[r2SCAN+rVV10] CuBe2GaTe4(110) surface in I-42m: surface energy = 0.5 J/m²
[r2SCAN] Dy2SnSe in I41/amd: formation energy = -1.5 eV per atom
[r2SCAN+U with 1 eV on Fe] FeSbO4 (iron antimonate) in Cmmm, face: (0 1 0), u: Fe 1: overpotential of oxygen evolution = 0.75 V, free energy of the step from OH to O = 1.95 eV, free energy of adsorbed OH = 1.98 eV
[r2SCAN] Cu2CdGeTeSe3 in Cm: volume = 24 Å³ per atom
[r2SCAN] orthorhombic MgSiN2 in Pna21, neutral N vacancy: change of the net moment by a vacancy = 1 μB
[r2SCAN+rVV10] Na2GeS3 in P21/c: density = 2.61 g/cm³, energy above competing phases = -10 meV/atom, cohesive energy = 3.59 eV/atom [measured: density 2.51 g/cm³ (monoclinic)]
[HSE06] aluminate sodalite Sr4Al6O12Se: computed band gap = 4.1 eV
[r2SCAN] La3AlTe6(111) surface in Cmc21: surface energy = 0.5 J/m²
[r2SCAN+rVV10] Ag2PdP2O7 in C2/c: formation energy = -1.6 eV per atom
[r2SCAN] Cr7TcN16 in P-6m2: formation energy = -0.3 eV per atom
[HSE06] La4Zn3O9 in P21/c: computed least direct gap = 4.33 eV
[r2SCAN+rVV10] SbTe2Se6(20-1) surface in C2/m: surface energy = 0.2 J/m²
[r2SCAN+rVV10] Cs3CdTe3 in C2/m: elongation of the equilibrium shape = 1.2, flatness of the equilibrium shape = 1.31, share of the equilibrium shape on its main form of face = 38 %, mean surface energy of the equilibrium shape = 0.21 J/m², formation energy of a 5 nm particle = -0.969 eV per atom, sphericity of the equilibrium shape = 0.86
[r2SCAN+U] tetragonal double perovskite strontium iron niobate: density = 5.57 g/cm³, energy above competing phases = -41 meV/atom
[HSE06] cubic boron arsenide in F-43m: net magnetic moment = 0.0 μB per atom
[r2SCAN+rVV10] La2Ni7Al3 in P2/m: density = 7.07 g/cm³, energy above competing phases = 37 meV/atom, cohesive energy = 4.95 eV/atom, states at Fermi level = 0.66 per eV per atom
[HSE06] Li3LuBr6 in C2: computed least direct gap = 5.85 eV, computed band gap with spin-orbit coupling = 5.61 eV
[r2SCAN] Ti4Fe in I4/m: formation energy = -0.1 eV per atom
[r2SCAN+rVV10] ordered Hg0.75Zn0.25S in I-42m: volume = 24 Å³ per atom
[PBEsol] Rb16K7CuRh8Cl48 in Cm: shear modulus = 6 GPa, Young's modulus = 15 GPa
[HSE06] alpha-sodium alanate: net magnetic moment = 0.0 μB per atom
[RPBE] GaHf3N2(0001) surface in P63/mmc, slab: large: adsorption energy of H by RPBE = -1.181 eV
[r2SCAN+rVV10] K3Ta(O2)4 (potassium tetraperoxotantalate) in I-42m: share of the equilibrium shape on {001} = 7.9 %
[r2SCAN] Rh2O3 (rhodium(III) oxide) in R-3c, (10-17) facet (remark: may be polar): surface energy = 1.9 J/m²
[r2SCAN] Ni2GaS3 in I-4m2: net magnetic moment = 0.0 μB per atom
[r2SCAN] CaGaSn(10-16) surface in P63/mmc: surface energy = 0.8 J/m²
[r2SCANh] Ca8PbZn7O16 in Cm: volume = 12 Å³ per atom
[RPBE] Pd5AgSn3(11-22) surface in P63/mcm: work function = 4.3 eV
[r2SCAN] ErCuPb in P63mc, (20-23) surface: surface energy = 1.3 J/m²
[r2SCAN] Sc2NbAlB8(10-14) surface in P6/mmm: work function = 4.1 eV
[r2SCAN] BaZnInPb2 in I4mm: density = 8.07 g/cm³, energy above competing phases = 13 meV/atom, cohesive energy = 2.74 eV/atom, states at Fermi level = 0.30 per eV per atom
[r2SCAN+rVV10] Sc4GaS2 in Cmcm: shear modulus = 50 GPa, Young's modulus = 127 GPa